Computed values

Task: estimate the r2SCAN with HSE06 band edges result for WSi2 on In2AsP(110) (remark: this method failed a lab check: a barrier's change between two contacts on one III–V crystal; this method failed a lab check: a barrier's change between two nitrides or other such compounds on Si or Ge).
Answer: Ec − EF at the interface -0.286 eV and EF − Ev at the interface 1.04 eV

Task: estimate the r2SCAN+rVV10 with HSE06 band edges result for Cmc21 MoP2(010) on I41/amd GdVO4(110) (remark: this method failed a lab check: a barrier's change between two metals on one substrate; 4f levels left out).
Answer: Ec − EF at the interface 0.420 eV and EF − Ev at the interface 4.04 eV

Q: What does r2SCAN+rVV10 with HSE06 band edges give for Pd(001)/ZnTiO3(10−14) (ilmenite structure)?
A: The Ec − EF at the interface is 2.01 eV.

Task: estimate the r2SCAN+rVV10 with HSE06 band edges result for tetragonal WSi2(001) deposited on cubic LaAlO3(110) (remark: this method failed a lab check: a barrier's change between two metals on one substrate).
Answer: Ec − EF at the interface 0.696 eV and EF − Ev at the interface 4.17 eV